DFT results

crystal & symmetry & functional & atomic volume [A^3/atom] \\
\hline
Ti3TaNi12 & P4/mmm & r²SCAN & 12 \\
rhombohedral InVF$_6$ & R$\bar{3}$, no. 148 & r2SCAN+U & 14 \\